Calculated properties

Sn-O bond scission in SnF3-OSi(OH)3 (Sn silicate cluster model) by aqueous HF in the presence of H3O⁺, 3 further explicit waters, etchant at 1 mol/L, its parts already together, a path on which the metal first binds the new group
functional: B3LYP-D4/C-PCM
remark: this method missed its lab check; the metal has fewer neighbors than in many solids, so may react far more easily than its film; the metal may hold too few waters; ωB97M-V's barriers on metals are below measured ones; forms with a further bridge, which can be much lower, were left out
Gibbs energy rise at 25 °C (between the two points that set ωB97M-V's barrier): 50.3 kJ/mol

strontium and tantalum co-doped ZrO2, antipolar orthorhombic phase (Pbca), at 3.12% and 6.25% of cation sites, respectively, stress-free, one quasi-random Zr29Ta2SrO64 cell
functional: r2SCAN
remark: not checked against measurements
shortest edge of the pseudocubic cell: 5.051 Å
middle edge of the pseudocubic cell: 5.107 Å
longest edge of the pseudocubic cell: 5.273 Å

gaseous HfS, name: hafnium monosulfide
functional: G0W0@ωB97X-D3(BJ)//ωB97X-D3(BJ)
remark: not checked against measurements
binding energy of occupied level 1 (counted from the highest, with levels of like energy grouped): 7.6 eV
binding energy of occupied level 2 (counted from the highest, with levels of like energy grouped): 9.6 eV
binding energy of occupied level 3 (counted from the highest, with levels of like energy grouped): 10.4 eV
binding energy of occupied level 4 (counted from the highest, with levels of like energy grouped): 19.5 eV

Si dangling bond (backed by two O and one Si) with B in place of the Si near the interface of SiO2 on Si(001) (model 2), 0.9 Å into the amorphous SiO2 from interface 1
functional: HSE06
remark: one site in one model
net spin moment (charge state 0): 0.00 μB
length of the B atom's shortest bond, to O (charge state 0): 1.364 Å
intrinsic atomic orbital (IAO) charge of the B atom (charge state 0): 0.43 e

W atom dissolved interstitially in amorphous HfAl2O5, Fermi level at mid-gap
functional: DD-PBE0 on r2SCAN geometries
remark: not checked against measurements; a learned potential made the glass; a higher charge may be more stable
most stable charge state: 4 e

N_Si + H near the Si2N2O/Si(001) interface, 3.9 Å into the Si from interface 1
functional: r2SCAN
remark: one site in one model; an unsure charge correction; not checked against measurements
binding energy (positive if bound) relative to a free H atom (charge +1 before and after): 5.11 eV
binding energy (positive if bound) relative to a free H atom (Fermi level at the VBM of Si): 4.56 eV
binding energy (positive if bound) relative to a free H atom (Fermi level at mid-gap of Si): 4.18 eV

transition state of the gas-phase ligand exchange Ti(CH3)2CpCl + Al(CH3)3 → Ti(CH3)3Cp + Al(CH3)2Cl, singlet path
functional: ωB97X-D3(BJ)
Al-Cl distance (forming bond): 2.42 Å
Al-Cl Mayer bond order (forming bond): 0.40

bare rutile SnO2(110), ordered monolayer of the carboxylic acid C13H10O2 (R-COOH → RCOO* + H*, R = biphenyl-4-yl, H* on a surface anion), 3.11 molecules per nm², 2 per cell
functional: rev-vdW-DF2
remark: this kind of calculation missed its lab check; sensitive to the slab's thickness
monolayer thickness (from the uncoated surface's top atom to the molecules', not counting H): 8.1 Å

clean Si(001)-(2×1) surface, reaction Al(CH3)3(g) → Al(CH3)2* + CH3* (dissociative adsorption; the two halves go to neighbouring atoms of two dimers in one row) at whichever two nearby dimer atoms give the lowest path (bare Si and bare Si), 2.36 nm² cell
functional: r2SCAN+rVV10
remark: its k-points omit Γ, so the gap may be too wide
calculated gap of the thin slab with its surface states (before the step): 0.58 eV

Cl-terminated m-HfO2(-111) (9.2 Cl nm⁻²), ligand transfer Cl* + Si(CH3)3(NMe2) → NMe2* + SiCl(CH3)3, which hands NMe2 to a top Hf atom (originally bonded to 4 O and 3 Cl), 1.31 nm² cell
functional: r2SCAN+rVV10
remark: this method missed its lab check on barriers; a higher saddle may lie on the way; includes the strain of a crowded layer
activation barrier (from the adsorbed state): 2.74 eV
transition-state energy (relative to the separated reactants): 2.25 eV
overall barrier (largest rise from any state to a later one, desorption included): 2.74 eV

bare Cu(110), ordered monolayer of the carboxylic acid C11H5F17O2 (R-COOH → RCOO* + ½ H2, R = 1H,1H,2H,2H-perfluorodecyl), 3.19 molecules per nm², 2 per cell
functional: r2SCAN+rVV10 on rev-vdW-DF2 geometries
remark: not checked against measurements; a thicker slab binds a little more weakly
reaction energy per molecule (from the uncoated surface and the gas, negative if favourable): -2.17 eV

Al(CH3)2 adsorbed on Al/Rh-terminated RhAl(110) precovered with 3.0 CH2CHCH2 per nm², 1.01 nm² cell
functional: r2SCAN+rVV10//rev-vdW-DF2
remark: the same calculation in rev-vdW-DF2 missed its lab check on clean surfaces
formation energy (against Al(s), CH4(g) and H2(g)): -0.31 eV
change in adsorption energy from the clean surface (positive if weaker): -0.09 eV

amorphous phase of In-Ga-Zn-O with 2:1:2 cation stoichiometry, O atom (bonded to 2 In and 1 Zn; 3.64 Å from the defect) at an O vacancy holding one H (charge +1; as H on metal; the missing O was bonded to 2 In and 1 Ga; nearest metals In at 2.0 Å, Ga at 2.0 Å, In at 2.1 Å, Ga at 3.2 Å and Zn at 3.6 Å)
functional: r2SCAN
remark: such values missed their lab check; a learned potential made the glass; includes a lasting rearrangement of the glass
quadrupole coupling C_Q of ¹⁷O: 2.31 MHz
field-gradient asymmetry η: 0.17

RuAl (Pm-3m), Ga on Al's site
functional: PBEsol on r2SCAN geometries
remark: not checked against measurements
solution energy (against bulk Ga and bulk Al): 0.60 eV

elementary step (CH3)2NNH2(ad) → CH3N(CH2)NH2(ad) + H(ad) on acac-modified Ir(111) (ligand density 3.1 nm⁻²), 1.61 nm² cell, acac: acetylacetonate
functional: rev-vdW-DF2
remark: this method missed its lab check on clean surfaces' barriers; the layer has a lower arrangement that the search missed; the layer rearranges into a higher form than its reference, and a lower one may exist; the search may have missed a lower arrangement of the layer
activation barrier from the adsorbed reactant: 0.99 eV
energy of the transition state relative to the gas-phase reactant: 0.56 eV

rearranged amorphous SiO2 with F, one impact of a neutral 50 eV Ar atom, incident along the normal, aimed at a point 0.1 Å from the middle of the widest gap between the top atoms, on a line that passes 1.84 Å from F 0.5 Å below the top and 1.56 Å from O 1.2 Å below the top, slab at 0 K, depths below the host's highest atom, negative above it
functional: r2SCAN molecular dynamics
remark: the total energy wasn't well conserved; one trajectory, not a mean; a learned potential made the glass
kinetic energy of the slab (at 539.3 fs): 9.59 eV